Within r2SCAN meta-GGA, the Rh-rich 1/2[1 $\bar{1}$ 1](1 0 0) APB in CsCl-type RhAl (remark: not checked against measurements) is found to have an antiphase boundary energy (at the chemical potential of elemental Al) of 4.501 J/m².
the antiphase boundary on (0 0 1) with displacement vector 1/2[1 -1 0] in L12 Al3Lu was studied in RPBE (remark: not checked against measurements), where its antiphase boundary energy equals 0.319 J/m².
Within r2SCAN meta-GGA, the a fault with a vector of about [0.44 -0.38 0.5], which began as the Ni-rich antiphase boundary on (2 1 0) with displacement vector 1/2[1 -1 1] in CsCl-type NiAl (remark: not checked against measurements; it slid to another displacement vector as it relaxed) is found to have an antiphase boundary energy (at the chemical potential of elemental Al) of 1.638 J/m².
the antiphase boundary on (0 1 1) with displacement vector 1/2[1 0 0] in fluorite CoSi2 was studied in RPBE (remark: not checked against measurements), where its antiphase boundary energy equals 0.344 J/m².
the W-rich antiphase boundary on (0 0 1) with displacement vector 1/3[0 0 -1] in C11b WSi2 was studied in GGA-PBEsol (remark: not checked against measurements), where its antiphase boundary energy (at the chemical potential of elemental Si) equals 2.056 J/m².
the (3 1 0) boundary between antiphase domains offset by 1/2[1 $\bar{1}$ 1] in CsCl-structure IrAl was studied in GGA-PBEsol (remark: not checked against measurements), where its antiphase boundary energy equals 2.004 J/m².
Within r2SCAN meta-GGA, the Ru-rich antiphase boundary on (1 0 0) with displacement vector 1/2[1 -1 1] in CsCl-type RuAl (remark: not checked against measurements) is found to have an antiphase boundary energy (at the chemical potential of elemental Al) of 2.899 J/m².
Within RPBE, the Sc-rich 1/2[1 $\bar{1}$ 1](1 0 0) APB in CsCl-type ScAl (remark: not checked against measurements) is found to have an antiphase boundary energy (at the chemical potential of elemental Al) of 1.164 J/m².